At the PET-OMAD-S (machine-learned potential) level, trigonal Cd2 Mg1 S2 Te1 in P3m1 shows an incompressibility of 49 GPa.

According to AM05, LiSn2I5 in C2 (+2% uniaxial strain along [100], other dimensions held) has a strain energy of 0.733 meV per atom and an axial stress under uniaxial loading (tensile positive) of 0.312 GPa.